Crystal  Functional  Remark  Thermodynamic threshold energy at 0 K [eV]
Ni(CO)(PF3)⁻ + CO channel of dissociative attachment to Ni(CO)2(PF3) in the gas phase  r2SCAN-D4//ωB97X-D3(BJ)  not checked against measurements; the double hybrid and the other functionals disagree  0.93